DFT results

HSEsol predicts that C6H8FNS2 [P41] has a theoretical band-gap energy of 4.80 eV. HSE06 hybrid DFT gives Na5HF4 [C2/m] a theoretical band-gap energy of 5.63 eV.